Simulation summary

Task: estimate the r²SCAN result for titanium-doped tetragonal-phase ZrO2 (P42/nmc), doping level 12.5% of cation sites (Zr28Ti4O64 SQS supercell, one configuration, matched to the polar phase's (111) plane at 0% biaxial strain, own lowest-energy orientation) (remark: not checked against measurements; the tetragonal cell is distorted, and is tetragonal only on average).
Answer: shortest cell edge in the pseudocubic setting 5.054 Å, intermediate pseudo-cubic cell parameter 5.069 Å and longest pseudocubic lattice parameter 5.289 Å

Q: What does harmonic transition-state theory on RPBE//rev-vdW-DF2 give for the reaction of adsorbed hfac with adsorbed NH3 to give adsorbed Hhfac and adsorbed NH2 on Ir(211) (Hhfac: hexafluoroacetylacetone (enol), hfac: hexafluoroacetylacetonate)?
A: The common logarithm of the rate constant of the back reaction in s⁻¹ per site, at 300 °C and unit coverages is 3.7.

Task: estimate the HSE06 ΔSCF on r2SCAN geometries result for an O atom (neighbours Ga at 1.90 Å (which has 4 O), Zn at 2.14 Å (4 O), In at 2.18 Å (4 O), Zn at 2.22 Å (4 O); 2.51 Å from the defect) at an O vacancy (charge +2; the missing O was bonded to 1 Ga and 3 Zn; nearest metals Zn at 2.1 Å, Zn at 2.1 Å, Ga at 2.1 Å, Zn at 2.3 Å and Ga at 3.1 Å) in amorphous InGaZnO4 (remark: not checked against measurements; a learned potential made the glass; without the cell's charged background, about 0.2 eV higher per unit of positive charge).
Answer: O 1s chemical shift in binding energy, referenced to the average of all O sites in the defect-free film 0.89 eV

Task: estimate the rev-vdW-DF2 on r2SCAN+rVV10 geometries result for one S atom on free-standing monolayer h-BN with a single N vacancy (the relaxed defect's two sides differ, and one is called the upper, where it lands from below).
Answer: total spin magnetic moment 1 Bohr magnetons

Task: estimate the CCSD(T)//ωB97X-D3(BJ) result for the gas-phase dissociative electron attachment e⁻ + GeMe(NH2)3 → Ge(NH2)3 + CH3⁻ (remark: not checked against measurements).
Answer: thermochemical threshold Eth(0 K) 3.35 eV

Q: What does HSE06 give for the Va(O) defect in baddeleyite-type hafnium oxide (charge +1, spin 1/2, on the O site with 3 Hf at a mean 2.08 Å, about C1 symmetry, nucleus: Hf with 7 O at 2.04 to 2.24 Å, 6.25 Å from the atom with the most spin) (remark: hardly checked against measurements for such a metal; the orbital term is left out, and may be large; the isotropic part lacks core polarization)?
A: The principal component of A(¹⁷⁷Hf) with the smallest absolute value is 10.3 MHz, the intermediate-magnitude principal value of the ¹⁷⁷Hf hyperfine tensor is 10.6 MHz and the ¹⁷⁷Hf principal hyperfine coupling constant (largest in magnitude) is 11.9 MHz.

Q: What does PBE0-D3(BJ) give for gaseous Ti(OtBu)4?
A: The permanent electric dipole moment is 1.62 D, the E(HOMO) is -7.27 eV, the calculated HOMO–LUMO gap is 6.83 eV, the ZPE is 1320.4 kJ mol⁻¹, the standard molar entropy at 298 K is 778 J/(mol K) and the harmonic ν̃ of the most intense IR band is 1215 cm⁻¹.

Q: What does r²SCAN give for N diffusion along the Σ3 (112)[1-10] symmetric tilt grain boundary in bcc Mo (remark: this method missed its lab check)?
A: The N interstitial migration barrier along [1-10] is 1.66 eV and the N interstitial migration barrier along [11-1] is 1.79 eV.

Task: estimate the r2SCAN+rVV10 result for monoclinic (P21/c) ZrO2 with Al on 6.25% of the cation sites and compensating vacancies on 1.56% of the O sites (clamped to the polar phase's (001) plane at +1% biaxial strain, in its own lowest orientation, one quasi-random Zr30Al2O63 cell).
Answer: effective coordination number (ECN) of Al 5.2, average bond distance of Al to its bonded neighbors 1.913 Å, effective coordination number (ECN) of Zr 6.5, average bond distance of Zr to its bonded neighbors 2.127 Å, effective coordination number (ECN) of O 3.3 and average bond distance of O to its bonded neighbors 2.112 Å

Q: What does transition-state theory on optB88-vdW//r2SCAN+rVV10 give for the reaction [C4H9S]* + Ru(EtCp)(dmpd) → dmpd* + [C4H9S]Ru(EtCp) (Ru(EtCp)(dmpd) = (2,4-dimethylpentadienyl)(ethylcyclopentadienyl)ruthenium) at a full inhibitor layer of butanethiol (bound by BuSH → C4H9S* + ½ H2; 5.6 per nm²), less one molecule per cell, on bare TiN(100) surface (1.78 nm² surface unit cell, gas-phase pressure of 10 Pa) (remark: not checked against measurements; from a constrained structure, not a true saddle; its electronic state is in doubt; the final products' energy is unknown; the reference layer relaxed to a lower form; with estimated vibrations)?
A: The log₁₀ of the net reaction rate per surface site (s⁻¹) at 150 °C, side reactions ignored is -62.5, the log₁₀ of the net reaction rate per surface site (s⁻¹) at 250 °C, side reactions ignored is -50.8 and the log₁₀ of the net reaction rate per surface site (s⁻¹) at 350 °C, side reactions ignored is -42.9.

Task: estimate the transition-state theory on r2SCAN+rVV10 result for the reaction [C4H9S]* + Ta(NMe2)5 → NMe2* + [C4H9S]Ta(NMe2)4 (Ta(NMe2)5 = pentakis(dimethylamido)tantalum) at a full inhibitor layer of butanethiol (bound by BuSH → C4H9S* + ½ H2; 6.1 per nm²) on Cu (111), bare (1.48 nm² surface unit cell, gas-phase pressure of 10 Pa) (remark: not checked against measurements; a surface atom is drawn up, over an unknown barrier; an inhibitor lifts off the surface, over an unknown barrier; from a constrained structure, not a true saddle; includes a rearrangement of the surface; the top may be a constrained point on the way into the layer; with estimated vibrations).
Answer: activation energy for reaction out of the adsorbed state from the Arrhenius equation at 250 °C 3.34 eV, log10(ν / s⁻¹) of the reaction out of the adsorbed state at 250 °C 14.1, log10 of the rate constant from the adsorbed state in s⁻¹ at 250 °C -18.0 and log10 γ (γ = reaction probability per collision) at 250 °C -33.9

Task: estimate the HSE06 result for V_ZnH_2 near the interface of amorphous Al2O3 on amorphous InGaZn4O7 (d_int = 2.4 Å (in a-InGaZn4O7, from interface #1)) (remark: one site in one model; includes a wider rearrangement of the stack; not checked against measurements).
Answer: reaction energy for defect passivation using H2 molecules as source or sink of atoms, Fermi level at the middle of the amorphous InGaZn4O7 band gap (exothermic negative) -4.68 eV

Task: estimate the rev-vdW-DF2 result for the SiFI* → SiF* + I* step on ruthenium/silicon-terminated CsCl-type RuSi(110).
Answer: stretched Si-I bond length in the TS geometry (bond breaking) 2.65 Å, abs(ν_imag) at the TS, rigid slab 25 cm⁻¹, Bader charge on the adsorbate in the transition state (net) 0.15 e and ZPE correction to Ea,fwd -0.01 eV

Task: estimate the PBEsol result for Ir_3 on clean α-MoO3(010) (minimum-energy configuration found, non-reacted with the surface) (remark: the same calculation in r2SCAN+rVV10 missed its lab check; an atom lies within the surface).
Answer: detachment energy of one atom to an isolated adatom 0.67 eV

Q: What does r²SCAN give for an O atom (bonded to 3 In and 1 Ga; 2.90 Å from the defect) at an O vacancy holding one H (charge +1; as H on metal; the missing O was bonded to 3 In and 1 Ga; nearest metals In at 2.1 Å, In at 2.4 Å, In at 2.5 Å, Ga at 3.2 Å and Ga at 3.4 Å) in amorphous InGaO_x (In/Ga = 3/1) (remark: not checked against measurements; a learned potential made the glass; includes a lasting rearrangement of the glass; without the cell's charged background, about 0.2 eV higher per unit of positive charge; with the core hole its sign may differ)?
A: The initial-state O 1s core-level shift (CLS) from the mean O binding energy in the defect-free film is 0.25 eV and the O 1s binding energy shift without final-state effects, relative to the same atom in the absence of the defect is -0.04 eV.

Task: estimate the LDA result for an α-In2Se3-structured In2S3 single layer (εxx = εyy = -2%, uniform P → −P switching in a fixed cell) (remark: not checked against measurements).
Answer: switching barrier 14.89 meV per 5-atom cell

Task: estimate the scalar-relativistic r2SCAN result for an isolated pair of neutral Ne and Pd atoms (lowest electronic state found, classical scattering by the repulsive part of the potential, Pd striking Ne at rest, by laboratory energy) (remark: not checked against measurements).
Answer: cross-section for nuclear stopping at an energy of 627 eV 536 eV Å², cross-section for nuclear stopping at an energy of 1882 eV 947 eV Å², cross-section for nuclear stopping at an energy of 6274 eV 1580 eV Å² and cross-section for nuclear stopping at an energy of 18821 eV 2230 eV Å²

Task: estimate the PBEsol on rescaled r2SCAN geometries result for a free-standing 0.63 nm thick (110) film of RuAl (space group Pm-3m) (3 atomic layers, with 7.9 Cl atoms/nm² adsorbed in an ordered layer on the top face, 300 K, current along [001]) (remark: not checked against measurements; functionals differ widely on its moments; the adsorbed atoms are so close that they probably repel and overlap).
Answer: Sharvin conductance per unit width with EF shifted by -0.2 eV 9.16 G₀/nm, Sharvin conductance per unit width with EF shifted by -0.1 eV 8.08 G₀/nm, Sharvin conductance per unit width with EF shifted by +0.1 eV 7.02 G₀/nm and Sharvin conductance per unit width with EF shifted by +0.2 eV 6.03 G₀/nm

Task: estimate the ωB97M-V//ωB97X-D3(BJ) result for the gas-phase dissociation Ni(PF3)4⁺ → Ni(PF3)3 + PF3⁺ (remark: not checked against measurements; the double hybrid and the other functionals disagree).
Answer: fragmentation energy at 0 K 4.55 eV

Q: What does PBEsol on r2SCAN geometries give for Pd diffusion by exchange with a vacancy in nickel monoaluminide (NiAl) (space group #221) (substitutional on the Al site, paired with an Al vacancy, chemical potentials limited by the elemental phases or spontaneous vacancy formation, competing compounds neglected) (remark: the same calculation in r2SCAN missed its lab check; an upper bound; diffusion in real samples may be far faster)?
A: The Ea for diffusion, equilibrium cv, Ni-rich is 2.90 eV and the Ea for diffusion, equilibrium cv, Al-rich is 4.02 eV.

Q: What does r²SCAN give for beta-tungsten monoboride (space group #63) (remark: not checked against measurements)?
A: The electron-phonon coupling parameter is 0.675, the λtr along the a axis is 0.714, the b-axis transport EPC constant is 0.652, the λtr along the c axis is 0.754 and the Allen-Dynes logarithmic average phonon frequency is 23.5 meV.

Q: What does binary-encounter-Bethe (BEB) theory on Hartree-Fock orbitals with an ωB97M-V threshold give for gaseous FeI3 (name: iron triiodide) (remark: not checked against measurements; Hartree-Fock's electronic state may differ from DFT's)?
A: The total electron impact ionisation cross-section at 70 eV is 17.3 Å², the total electron impact ionisation cross-section at 100 eV is 15.9 Å², the total electron impact ionisation cross-section at 200 eV is 11.9 Å², the total electron impact ionisation cross-section at 500 eV is 6.70 Å² and the total electron impact ionisation cross-section at 1000 eV is 4.01 Å².

Task: estimate the rev-vdW-DF2 result for the CH2C(O)O/Rh(211) adsorption system (remark: this method missed its lab check).
Answer: reaction energy to form it from the gases CH4, H2O and H2 1.88 eV

Task: estimate the r²SCAN result for a Zn atom (neighbours O at 1.92, 1.99 and 2.00 Å; nearest metal Zn at 2.80 Å; 3.41 Å from the defect) at an O vacancy (charge +2; the missing O was bonded to 2 In, 1 Ga and 1 Zn; nearest metals In at 2.2 Å, Ga at 2.3 Å, In at 2.3 Å, Zn at 2.9 Å and Zn at 3.4 Å) in amorphous 2:1:3 indium-gallium-zinc oxide (remark: not checked against measurements; a learned potential made the glass; includes a lasting rearrangement of the glass; without the cell's charged background, about 0.2 eV higher per unit of positive charge; with the core hole its sign may differ).
Answer: initial-state Zn 1s core-level shift (CLS) from the mean Zn binding energy in the defect-free film 0.55 eV and Zn 1s binding energy shift without final-state effects, relative to the same atom in the absence of the defect 0.43 eV

Q: What does r²SCAN give for migration of the H interstitial in tantalum nitride (TaN) (space group #187) (highest TS for [001] diffusion, H–N coordination number 1)?
A: The shortest H-N interatomic distance is 1.11 Å, the distance from H to the nearest ideal N lattice site is 1.12 Å and the H jump distance is 2.89 Å.

Q: What does harmonic transition-state theory on optB88-vdW//rev-vdW-DF2 give for the surface reaction H2O(ads) + O(ads) → 2 OH(ads) on Si-terminated Mo3Si(110) (remark: the same calculation in rev-vdW-DF2 missed its lab check on barriers)?
A: The common logarithm of the rate constant of the back reaction in s⁻¹ per site, at 300 °C and unit coverages is 8.8.

Task: estimate the r²SCAN result for the Va(O) defect in antiferrodistortive strontium titanate (charge +2, on the O site with 2 Ti at 1.96 Å and 4 Sr at 2.76 Å) (remark: such values missed their lab check).
Answer: average change in oxygen 1s binding energy from its perfect-crystal value for 8 atoms 2.6 Å from the defect center (initial-state approximation) 0.13 eV, average change in oxygen 1s binding energy from its perfect-crystal value for 2 atoms 3.9 Å from the defect center (initial-state approximation) 0.73 eV, initial-state O 1s BE shift vs. pristine bulk (one atom, 5.4 Å from defect center) 0.20 eV and initial-state O 1s BE shift vs. pristine bulk (one atom, 5.5 Å from defect center) 0.19 eV

Q: What does ωB97X-D3(BJ) give for the gas-phase reaction Si(OCH3)3(CH2CH2CH3) + B(OH)(OSiH3)2 → Si(OCH3)2(CH2CH2CH3)(OB(OSiH3)2) + CH3OH (second reactant: a molecular model of boron's hydroxyl; surface modeled: silica)?
A: The molar reaction entropy ΔrS at T = 298 K and p = 1 bar is -17.6 J/(mol K) and the ΔZPE_rxn is -2.4 kJ mol⁻¹.

Task: estimate the r²SCAN result for a Zn atom (bonded to 5 O; 3.94 Å from the defect) at an O vacancy holding two H (charge +2; as one H on metal and a hydroxyl; the missing O was bonded to 2 In, 1 Ga and 1 Zn; nearest metals Ga at 1.7 Å, In at 2.2 Å, Zn at 2.6 Å, In at 2.7 Å and Ga at 3.7 Å) in amorphous 1:3:2 indium-gallium-zinc oxide (remark: not checked against measurements; a learned potential made the glass; without the cell's charged background, about 0.2 eV higher per unit of positive charge; with the core hole its sign may differ).
Answer: initial-state Zn 1s core-level shift (CLS) from the mean Zn binding energy in the defect-free film -0.72 eV and Zn 1s binding energy shift without final-state effects, relative to the same atom in the absence of the defect -0.04 eV

Task: estimate the HSE06 on r2SCAN geometries result for a Ga atom (bonded to 5 O at 1.85 to 2.13 Å) in amorphous 1:2:1 indium-gallium-zinc oxide (defect-free, melt-quenched sample 4) (remark: such values missed their lab check; a learned potential made the glass).
Answer: gallium-71 quadrupolar coupling C_Q 22.1 MHz

Q: What does r2SCAN+rVV10 give for the reaction Si-O + H2O → Si-OH + H-O of one molecule with one Si-O bond in amorphous phase of Na2Si2O5 (at one 1.58 Å bond picked as typical, with the attacked Si bonded to 4 O, and the leaving O to 1 Si and 3 Na at angles of 92°, 108° and 132° to the bond, before the molecule comes) (remark: a learned potential made the glass)?
A: The net Bader charge of the silicon atom under attack is 3.23 e and the net atomic charge of the leaving O from Bader analysis is -1.62 e.

Q: What does HSE06 give for Er on Hf's site in HfZrO4 (space group P-1) (an ordered alloy) (remark: not checked against measurements)?
A: The highest stable charge state is 1 e and the lowest thermodynamically stable charge state is -1 e.